DFT-PBEsol run on a-InGaZnO₄ (6.9 OH/nm²), band of the Ga-O stretch of O bonded to Ga and Si (mixed with the Si-O stretch of O bonded to Ga and Si; 2 modes per cell) at the reacting site after the step O-H* + O-SiH2(NEt2)* → (O)2SiH2* + HNEt2 (earlier: SiH2(NEt2)2 binds at O-H and loses NEt2 as HNEt2), simulation cell of 1.2 nm² (remark: not checked against measurements; one small patch, and a learned potential made the glass; the product may have lower forms; rough, from few k-points) finished: infrared band strength per cell, summed over the two in-plane axes = 73 km/mol
DFT-PBEsol run on bare buckled-dimer Ge(100)-p(2×2) surface, band of the C-H stretch of CH2 bonded to C and N (the higher in wavenumber of 2 such; one mode per cell) at the reacting site after the step Hf(NEtMe)4 → Hf(NEtMe)3* + NEtMe*, simulation cell of 1.3 nm² (remark: not checked against measurements; another conformer than in r2SCAN+rVV10; the product may have lower forms) finished: surface-normal component of the infrared intensity per cell = 0.0 km/mol
rev-vdW-DF2 run on α-cristobalite SiO2(101) with 4.9 single silanols per nm², band of the Si-O stretch of O bonded to Mo and Si (mixed with the Mo-O stretch of O bonded to Mo and Si; one mode per cell) at the reacting site before the step O-MoOCl3* + H2S → O-MoOCl2(SH)* + HCl (earlier: MoOCl4 binds at O-H and loses Cl as HCl), 1.6 nm² cell (remark: not checked against measurements) finished: surface-normal component of the infrared intensity per cell = 400 km/mol
rev-vdW-DF2 run on Si(100)-(2×1), with one NH2 and one H on each dimer, and every NH2 on the same side of the row, band of the scissor of NH2 bonded to Si (4 modes per cell) at the reacting site before the step N-H* + HfCl4 → N-HfCl3* + HCl, 1.2 nm² cell (remark: not checked against measurements) finished: surface-normal component of the infrared intensity per cell = 33 km/mol
r²SCAN+rVV10 run on hydroxylated monoclinic HfO2(-111), with 2.3 terminal OH and 2.3 bridging OH per nm², band of the wag of CH2 bonded to two C (mixed with the bend of CH bonded to two C and Ru; C-C stretch of CH bonded to two C and Ru; one mode per cell) at the reacting site after the step O-H* + Ru(EtCp)(dmpd) → O-Ru(EtCp)* + Hdmpd (dmpd = 2,4-dimethylpentadienyl), 1.3 nm² cell (remark: not checked against measurements; the product may have lower forms) finished: surface-normal component of the infrared intensity per cell = 2.8 km/mol
DFT-PBEsol run on (10-10) surface of β-Si₃N₄ bearing 4.5 NH₂ and 4.5 NH per square nanometer, band of the Si-N stretch of NH2 bonded to Si (2 modes per cell) at the reacting site before the step N-H* + SiMe3(NMe2) → N-SiMe3* + HNMe2, simulation cell of 1.3 nm² (remark: not checked against measurements; rough, from few k-points) finished: infrared band strength per cell, summed over the two in-plane axes = 11 km/mol
r²SCAN+rVV10 run on clean Si₀.₇₅Ge₀.₂₅(001)(2×1), band of the rock of AsH2 bonded to Si (one mode per cell) at the reacting site after the step AsH3(g) → AsH2* + H* (at the two atoms of one dimer (bare Si and bare Si)), simulation cell of 2.4 nm² (remark: not checked against measurements; the product may have lower forms) finished: surface-normal component of the infrared intensity per cell = 1.7 km/mol
rev-vdW-DF2 run on OH/H-terminated AlN(10-10) (one OH on each surface Al, one H on each surface N), band of the Al-O stretch of OH bonded to Al (mixed with the bend of OH bonded to Al; 3 modes per cell) at the reacting site before the step O-H* + SiMe3(NMe2) → O-SiMe3* + HNMe2, simulation cell of 0.9 nm² (remark: not checked against measurements) finished: surface-normal component of the infrared intensity per cell = 160 km/mol
r²SCAN+rVV10 run on (0001)-oriented hexagonal La₂O₃ with a hydroxylated surface (OH coverage: 10.0 nm⁻²), band of the bend of OH bonded to three La (the highest in wavenumber of 4 such; one mode per cell) at the reacting site before the step O-H* + O-HfCl3* → (O)2HfCl2* + HCl (earlier: HfCl4 binds at O-H and loses Cl as HCl), simulation cell of 1.2 nm² (remark: not checked against measurements; one of several forms of this termination) finished: surface-normal component of the infrared intensity per cell = 0.9 km/mol
DFT-PBEsol run on Ru(0001) (clean), band of the antisymmetric deformation of CH3 bonded to Ru and Si (mixed with the antisymmetric deformation of CH3 bonded to Si; the higher in wavenumber of 2 such; 2 modes per cell) at the reacting site before the step Cl* + SiMe3* → SiMe3Cl (earlier: SiMe3Cl dissociates at its bond to Cl), simulation cell of 1.0 nm² (remark: not checked against measurements) finished: surface-normal component of the infrared intensity per cell = 0.3 km/mol
DFT-PBEsol run on hydroxylated α-Al2O3(0001), with 15.3 bridging OH per nm², band of the bend of OH bonded to two Al (the 3rd highest in wavenumber of 3 such; 2 modes per cell) at the reacting site after the step O-H* + SiPh(OMe)3 → O-SiPh(OMe)2* + MeOH, 1.4 nm² cell (remark: not checked against measurements; the product may have lower forms; rough, from few k-points) finished: infrared band strength per cell, summed over the two in-plane axes = 210 km/mol
DFT-PBEsol run on Mo(110) (clean), band of the bend of SiH bonded to three Mo (the higher in wavenumber of 2 such; one mode per cell) at the reacting site before the step SiH3* → SiH2* + H* (earlier: SiH4 dissociates at its bond to H), simulation cell of 1.1 nm² (remark: not checked against measurements) finished: surface-normal component of the infrared intensity per cell = 0.0 km/mol
r²SCAN+rVV10 run on Ag(111) (clean), band of the antisymmetric Ag-N stretch of N bonded to two Ag and two C (mixed with the torsion of CH3 bonded to N; skeletal bend at N bonded to two Ag and two C; one mode per cell) at the reacting site after the step SiMe3(NMe2) → SiMe3* + NMe2*, simulation cell of 1.2 nm² (remark: not checked against measurements; the product may have lower forms) finished: surface-normal component of the infrared intensity per cell = 0.0 km/mol